We ran r2SCAN on ZnPd2SiO5 [P2221] and found that its V/N is 12 A^3/atom.